Calculated properties

GaN (space group P63mc) with 1.39% Bi occupancy of the N sites (6.1×10²⁰ Bi atoms per cm³) (periodically doped with neutral impurities, r2SCAN cell parameters from before doping, excluding SOC) was studied in r²SCAN (remark: not checked against measurements), where its theoretical Ē(Bi p, gap) − EV equals 0.93 eV, its theoretical bottom of the Bi p in-gap level, above E_VBM equals 0.83 eV, its theoretical upper bound of the Bi p-derived gap state, referenced to the valence band edge equals 1.04 eV, its electron filling of the bismuth p level in the bandgap equals 100 % and its Bi p gap level, fraction on Bi equals 33 %.